Computed values

DFT-LDA predicts that ScAl2P2As [P-6m2] (remark: doubtful: it includes the strain energy of another functional's geometry) has a formation energy per atom of -0.40 eV per atom.